First-principles data

As vacancy near the heterointerface of In0.5Al0.5As grown pseudomorphically on In0.5Ga0.5As(001), depth in In0.5Ga0.5As = 3.7 Å relative to interface 1, first-shell neighbours 2×Ga, 2×In by TASK (remark: one site in one model; one charge is only metastable; the defect moves or rebonds away from this site; not converged with the cell's size; the same calculation in HSE06 missed its lab check) -> transition level above valence band of In0.5Ga0.5As (-1/-3) 1.06 eV, transition level above valence band of In0.5Ga0.5As (-2/-3) 0.98 eV
AlN(10-10) slab with a single H adsorbed on every top-layer N and a single NH2 on every top-layer Al, band of the C-C stretch of CH3 bonded to C (mixed with the rock of CH3 bonded to C; the higher in wavenumber of 2 such; 2 modes per cell) at the reacting site after the step N-H* + Hf(NEtMe)4 → N-Hf(NEtMe)3* + HNEtMe, cell area 0.9 nm² by rev-vdW-DF2 (remark: not checked against measurements; the product may have lower forms) -> infrared intensity (per cell, field normal to the surface) 1.5 km/mol
Ga diffusion along the coincidence interface of Cu(111) with N-terminated WC-type TaN(0001), matched at 4:3 surface cells, rotated by 30°, TaN strained by -0.6% and -0.6% by RPBE (remark: the same calculation in r2SCAN missed its lab check; an idealized interface) -> migration barrier of the pair of substitutional Ga and a vacancy on Cu sites (along [-101]) 0.55 eV, migration barrier of the pair of substitutional Ga and a vacancy on Cu sites (along [1-21]) 0.55 eV
β-Si3N4 (P63/m), Nb on Si's site, charge -1, spin 1, about Cs symmetry, nucleus: Nb with 5 N at 1.96 to 2.60 Å, part of the defect and with the most spin by PBEsol on HSE06 geometries -> net spin on the atom (in its Voronoi cell) 1.236 electrons
amorphous In-Ga-Zn oxide (In:Ga:Zn = 2:1:3), O atom (bonded to 2 In and 2 Zn; 2.68 Å from the defect) at an O vacancy (charge +2; the missing O was bonded to 2 In and 2 Zn; nearest metals In at 2.4 Å, In at 2.4 Å, Zn at 2.6 Å, Zn at 3.4 Å and Zn at 3.5 Å) by r2SCAN meta-GGA (remark: not checked against measurements; a learned potential made the glass; without the cell's charged background, about 0.2 eV higher per unit of positive charge; with the core hole its sign may differ) -> initial-state O 1s binding-energy shift (relative to its element's mean in the defect-free film) 0.60 eV, initial-state O 1s binding-energy shift (relative to the same atom without the defect) 0.54 eV
polar o-ZrO2 with 6.25% of the cations replaced by Eu and 1.56% of the O sites left vacant as compensation, stress-free, one Zr30Eu2O63 SQS, monodomain, 1 = long axis, 3 = polarization direction with fluorite as the nonpolar reference by GGA-PBEsol (remark: not checked against measurements) -> elastic constant C11 341 GPa, elastic constant C22 366 GPa, elastic constant C33 369 GPa, elastic constant C23 131 GPa, elastic constant C13 117 GPa, elastic constant C12 144 GPa
CoAl (Pm-3m, no. 221), bromine at an interstitial site, in equilibrium with HBr and H2 at 1 bar each, compound phases excluded by r2SCAN meta-GGA (remark: not checked against measurements; run without spin, though r2SCAN would give the crystal moments; the small cell strains the interstitial, raising its energy) -> log10 of the solubility in Br atoms per host atom (100 °C) -154.9, log10 of the solubility in Br atoms per host atom (400 °C) -88.1, log10 of the solubility in Br atoms per host atom (800 °C) -57.0
bare monoclinic HfO2(-111), band of the Hf-F stretch of F bonded to Hf and Mo (mixed with the Hf-F stretch of F bonded to two Hf; the 3rd highest in wavenumber of 3 such; one mode per cell) at the reacting site after the step MoF6 → MoF5* + F*, 1.3 nm² cell by r2SCAN+rVV10 (remark: not checked against measurements; other bonds also changed, which the equation doesn't show; the product may have lower forms; less sure, as it couples to atoms that were held) -> infrared intensity (per cell, field normal to the surface) 14 km/mol
CaAu2 (Imma, no. 74) by RPBE + Boltzmann transport (remark: the same calculation in r2SCAN missed its lab check) -> phonon-limited resistivity at 673 K (along a) 27.0 μΩ cm, phonon-limited resistivity at 673 K (along b) 55.1 μΩ cm, phonon-limited resistivity at 673 K (along c) 33.5 μΩ cm, phonon-limited resistivity at 673 K (averaged over directions) 35.3 μΩ cm
iron-doped zinc blende AlN, 4.17 at.% on the cation sublattice, fully relaxed, single Al46Fe2N48 SQS by DFT-LDA (remark: not checked against measurements) -> energy relative to the wurtzite phase 39.6 meV per formula unit
m-HfO2 (111) slab in vacuum (P21/c, 6 cation layers), 2 substitutional Y (Hf site, central layers) and 1 V_O per 49 Å² supercell, clean slab by one-shot HSE06 on r2SCAN+rVV10 orbitals and geometries (remark: not checked against measurements) -> solution energy (taking up bixbyite Y2O3 and giving off monoclinic HfO2) 0.704 eV per Y
the gas-phase oxygen transfer Mo(EtCp)2 + N2O → MoO(EtCp)2 + N2 by PW6B95-D3(BJ)//ωB97X-D3(BJ) (remark: the same calculation in ωB97M-V missed its lab check on transition metals' reaction enthalpies) -> reaction enthalpy at 298 K -344.3 kJ/mol